Calculated properties

## [Ni(SO₄)₂(H₂O)₄]²⁻ dianion in the aqueous phase, octahedral, triplet, ligand bound by 2 sulfuryl O; ligand, in any protonation state: sulfate
B3LYP-D4/C-PCM with 12 explicit outer waters results
remark: a structure keeps a stray imaginary mode
mean bond length from Ni to the ligand's sulfuryl O: 2.089 Å
mean bond length from Ni to water: 2.103 Å
number of hydrogen bonds donated to the outer waters: 3
number of hydrogen bonds accepted from the outer waters: 11